{"compound": "β-Si3N4(0001) surface with 6.0 F and 6.0 NH per nm²", "system": "Ta atom (bonded to 5 Cl, and to F of the surface) of intact adsorbed TaCl5, adsorbed at an areal density of 0.67/nm²", "method": "r2SCAN ΔSCF on r2SCAN+rVV10 geometries", "remark": "not checked against measurements; less sure for a transition metal in a compound", "initial-state component of the Ta 4f7/2 binding energy shift with respect to Ta coordinated by 5 Cl atoms in gaseous TaCl5 [eV]": -0.07}
{"compound": "2H-stacked MoS2 (P63/mmc) in which tungsten substitutes for 4.17% of the molybdenum atoms (impurity density 7.7×10²⁰ cm⁻³)", "system": "bulk layered structure, periodically repeated neutral impurities, r2SCAN+rVV10 lattice of the pure host, spin-orbit coupling not included", "method": "r2SCAN on r2SCAN+rVV10 geometries", "remark": "not checked against measurements", "conduction band velocity renormalization v/v_undoped at the nominal Fermi level for one electron per dopant (corrected for Brillouin-zone folding)": 1.01, "Bloch spectral weight of the unfolded CB where EF would lie if each dopant donated one electron [%]": 99, "W-derived fraction of the conduction band (CB) at the nominal Fermi level for one electron per impurity [%]": 2.0, "fraction of the conduction band on the replaced host atom prior to doping, at the filling level for one electron per dopant [%]": 2.9}
{"compound": "(110)-oriented Si with an otherwise H-saturated surface", "system": "reaction SnH3* + H* → SnH2* + H2(g) (elimination from an adsorbed fragment; the group's H leaves with the other site's H) at two bonded surface atoms (Si-SnH3 and Si-H), lateral cell size 1.25 nm²", "method": "HSE06-D3(BJ)//r2SCAN+rVV10 with a ωB97M-V cluster correction", "remark": "not checked against measurements; the path ends above the lowest product, and the step's own rise may be far lower; the path's product lies well above the lowest", "overall kinetic barrier (largest E_later − E_earlier over all pairs of states, counting desorption) [eV]": 2.19}
{"compound": "4H-SiC", "system": "substitutional boron on the carbon site next to a silicon vacancy defect, on the hexagonal site of Si and the quasi-cubic site of C, magnetic moment 1 μB at charge 0 and 2 μB at charge -1, metastable configuration at charge 0", "method": "DFT (r2SCAN)", "remark": "the same atoms are lower as another defect; may be a broken-symmetry spin state; such values missed their lab check", "0 K emission peak width (FWHM) for capture of a CBM electron by the 0 charge state [eV]": 0.31, "PL band width W(0 K) for hole capture by the -1 state [eV]": 0.30}
{"compound": "a free-standing (010) film of 6 cation layers cut from non-polar orthorhombic (Pbcn) ZrO2", "system": "indexed on a 5.0 × 5.6 × 5.2 Å cell, with 1 H2O taken up on each face per 26 Å² cell", "method": "r2SCAN+rVV10", "remark": "not checked against measurements; the Pbcn crystal isn't quite a minimum; it may have no barrier to the lower form; only metastable", "ΔE vs. bulk m-phase (P21/c) and free H2O at 0 K [meV per cation]": 342.9, "ΔE above the lowest-energy configuration found for the same film [meV per cation]": 164}
{"compound": "a-In–Ga–Zn–O with cation ratio In:Ga:Zn = 4:1:1", "system": "In atom (bonded to 5 O; 2.60 Å from the defect) at interstitial H (charge +1; as a hydroxyl; nearest metals Zn at 2.5 Å, In at 2.6 Å, In at 2.6 Å, In at 3.3 Å and Zn at 3.4 Å)", "method": "DFT (r2SCAN)", "remark": "not checked against measurements; a learned potential made the glass; without the cell's charged background, about 0.2 eV higher per unit of positive charge; with the core hole its sign may differ", "In 1s binding energy shift without final-state effects, relative to the In average in the defect-free film [eV]": -0.33, "In 1s binding energy shift in the initial-state approximation, relative to the same atom without the defect [eV]": 0.05}
{"compound": "IrO2", "space_group": "P4_2/mnm, No. 136", "system": "substitutional vanadium on the iridium site", "method": "DFT (r2SCAN)", "V Bader charge [e]": 2.14, "V site moment, m(V) [μ_B]": 1.16, "relaxation volume [Å³]": -2.3, "minimum V-O distance [angstrom]": 1.93}
{"compound": "LaF3 surface with (0001) orientation", "system": "ligand transfer F* + AlCl(CH3)2 → Cl* + AlF(CH3)2, which hands Cl to a top La atom (originally bonded to 9 F; already with 1 Cl in place of as many F), A = 1.33 nm² per surface cell", "method": "rev-vdW-DF2//r2SCAN+rVV10", "remark": "not checked against measurements", "ΔE_ads before reaction (negative if bound) [eV]": -1.57}
{"compound": "polar orthorhombic (Pca21) ZrO2 with Mg on 6.25% of the cation sites and Ta on 12.5% of the cation sites", "system": "stress-free, one quasi-random Zr26Ta4Mg2O64 cell, uniform polarization reversal through the tetragonal structure", "method": "DFT (LDA)", "remark": "the same calculation in r2SCAN+rVV10 missed its lab check; real films switch at far lower fields", "ideal coercive field from the steepest point of the switching energy profile, forward [MV/cm]": 8.3, "backward intrinsic coercive field (maximum-slope estimate from the switching path) [MV/cm]": 11.1}
{"compound": "amorphous indium-gallium oxide (3:1 In:Ga)", "system": "In atom (bonded to 6 O at 2.07 to 2.39 Å), non-defective cell, melt-quench realization 8", "method": "LAK on r2SCAN geometries", "remark": "such values missed their lab check, which had only other elements; a learned potential made the glass", "QCC C_Q for In-115 [MHz]": 279}
{"compound": "a single Al adatom on Al(111) with Ir in a quarter of its top layer", "method": "r2SCAN+rVV10", "remark": "this method missed its lab check on metal adatoms; a lower site may have been missed; the adatom is metastable, as it's lower once it enters or rearranges the surface; the added element's arrangement is assumed", "atomic adsorption energy with respect to the isolated atom (negative means binding) [eV]": -2.588}
{"compound": "N out-diffusion at Al-terminated NiAl(100)", "system": "1.5 N/nm², most stable site at 2.15–4.3 Å depth → most stable site at depth ≤ 2.15 Å", "method": "RPBE on rescaled rev-vdW-DF2 geometries", "remark": "not checked against measurements; run without spin, though it may be magnetic", "overall energy barrier without zero-point correction [eV]": 0.31}
{"compound": "gaseous CFClI2", "system": "name: chlorofluorodiiodomethane", "method": "binary-encounter-Bethe (BEB) theory on Hartree-Fock orbitals with an ωB97M-V threshold", "remark": "this method missed its lab check", "maximum total electron-impact ionization cross section [Å²]": 15.0}
{"compound": "amorphous InGaZnO4 of low density (5.24 g/cm³)", "system": "O atom (bonded to 1 In, 1 Ga and 1 Zn; 3.48 Å from the defect) at an O vacancy with one H 3.7 Å away (charge -1; as H on metal; the missing O was bonded to 1 In and 2 Zn; the metals nearest to the vacant site are In at 1.7 Å, Zn at 1.8 Å, Zn at 1.9 Å, Zn at 2.5 Å and Zn at 3.2 Å)", "method": "DFT (r2SCAN)", "remark": "not checked against measurements; a learned potential made the glass; metals trap two of the electrons, and in HSE06 such forms are almost never as stable as charge +1; without the cell's charged background, about 0.2 eV higher per unit of positive charge; with the core hole its sign may differ", "O 1s binding energy shift without final-state effects, relative to the O average in the defect-free film [eV]": -0.47, "O 1s binding energy shift in the initial-state approximation, relative to the same atom without the defect [eV]": 0.03}
{"compound": "Mo", "space_group": "Im-3m", "system": "Cu-Cl pair (Cu on Mo's site and Cl on Mo's site), 108-site supercell, 2.40 Å apart, on lattice sites 2.73 Å apart, sharing no host neighbours", "method": "DFT (r2SCAN)", "change in total relaxation volume on association of the two defects [Å³]": 1.1, "maximum displacement d_max of the host atoms [angstrom]": 0.07, "Cu Bader charge [e]": -0.30, "minimum Cu-Mo distance [angstrom]": 2.52, "off-center displacement of Cu [angstrom]": 0.28, "Cl Bader charge [e]": -0.76}
{"compound": "amorphous In-Zn oxide (In:Zn = 2:1)", "system": "O atom (neighbours Zn at 1.98 Å (which has 4 O), Zn at 2.00 Å (4 O), Zn at 2.16 Å (4 O), In at 2.20 Å (5 O); 1.61 Å from the defect) at an O vacancy (charge +2; the missing O was bonded to 1 In and 3 Zn; nearest metals Zn at 1.8 Å, Zn at 2.0 Å, In at 2.7 Å, Zn at 2.7 Å and In at 3.3 Å)", "method": "r2SCAN with a full core hole", "remark": "such values missed their lab check; a learned potential made the glass", "change in oxygen K-edge X-ray absorption onset energy from that of the same atom without the defect [eV]": 0.43, "E_centroid(with defect) − E_centroid(without defect) for the same atom's O K-edge absorption [eV]": -0.29}